ZnHg2Te3 (space group Cmc21) / PBEsol+D3 (remark: doubtful: it includes the strain energy of another functional's geometry) / mixing enthalpy with respect to P63mc ZnTe and P63mc HgTe -7.639 meV per atom